With DFT-PBEsol, we obtain for monoclinic ordered TiSi₀.₇₅Ge₀.₂₅ (Cm) an E_f of -0.80 eV per atom. Calculations on trigonal Ag₂Sn₃ (P3̄m1) with vdW-DF2 yield an E_f of 0.12 eV per atom.